{"formula": "InAlPAs", "sg": "R3m", "xc": "r2SCAN meta-GGA", "lowest q = 0 optical phonon frequency ν_opt (minus sign if imaginary) [cm^-1]": 74.12}
{"formula": "ordered Sn0.5Ge0.5Se", "case": "nanosheet, biaxial in-plane strain ε = +1%", "xc": "DFT (PBEsol)", "lowest q = 0 optical phonon frequency ν_opt (minus sign if imaginary) [cm^-1]": 58.19}
{"formula": "ordered Cd0.5Zn0.5Te", "sg": "P3m1", "case": "(0001) plane strained biaxially by -1.5%", "xc": "PET-OMAD-S (machine-learned potential)", "lowest q = 0 optical phonon frequency ν_opt (minus sign if imaginary) [cm^-1]": 33.37}
{"formula": "InSbSe2Te", "sg": "R3m", "xc": "SevenNet-l3i5+D3(BJ) (machine-learned potential)", "lowest q = 0 optical phonon frequency ν_opt (minus sign if imaginary) [cm^-1]": 48.50}
{"formula": "B2 cesium chloride", "case": "(111) plane strained biaxially by +0.75%", "xc": "DFT (PBEsol)", "lowest q = 0 optical phonon frequency ν_opt (minus sign if imaginary) [cm^-1]": 87.95, "average high-frequency dielectric constant": 2.956, "experiment": "unstrained CsCl (CsCl type, Pm-3m): electronic permittivity = 2.6 (infrared reflectivity oscillator fit)"}
{"formula": "ScGeSbTe4", "sg": "I-4m2", "xc": "PET-MAD-S 1.6 (machine-learned potential)", "lowest q = 0 optical phonon frequency ν_opt (minus sign if imaginary) [cm^-1]": -117.3}
{"formula": "WSeTe", "case": "sheet", "xc": "r2SCAN meta-GGA", "lowest q = 0 optical phonon frequency ν_opt (minus sign if imaginary) [cm^-1]": 83.65}
{"formula": "Li2TiF6", "sg": "P42/mnm", "case": "-1.5% uniaxial strain along [100]", "xc": "r2SCAN meta-GGA", "lowest q = 0 optical phonon frequency ν_opt (minus sign if imaginary) [cm^-1]": 70.98, "average high-frequency dielectric constant": 2.381, "direction-averaged n(0)": 1.543}